According to r2SCAN, LaCuO2 in P6_3/mmc, #194 has an E_hull of 19 meV/atom, a crystal binding energy relative to isolated atoms of 5.87 eV/atom and a crystallographic density Dx of 5.38 g/cm3.
According to r²SCAN with HSE06 band edges, a C dopant on a N site (C(N)) in BaSi6ON8 in Imm2, #44 (4d site at (0, 0.31, 0.81)) (remark: further charges may be stable) has a zero-phonon line (ZPL) for electron capture at q = 0 of 3.81 eV, a reorganization energy for electron capture by the q = 0 defect of 0.92 eV, an average vibrational quantum for electron capture by a centre of charge 0 of 86 meV, a HR factor S, lower limit (e⁻ capture, charge state 0) of 10.7, a classical nonradiative multiphonon (NMP) barrier for electron capture in charge state 0 of 2.26 eV and a peak photon energy emitted if electron capture by the 0 charge state is radiative of 2.89 eV.
At the r2SCAN level, the (11-1) PdSO4 surface in C2/c, #15 (O termination above SO, from the bulk band edges) shows an EA of 5.86 eV.
At the r²SCAN+U level, a random alloy of Sr2V0.267Fe0.733O4 in I4/mmm, #139 shows a ⟨dNN(V–O)⟩ of 1.89 angstrom and a ⟨dNN(Fe–O)⟩ of 1.96 angstrom.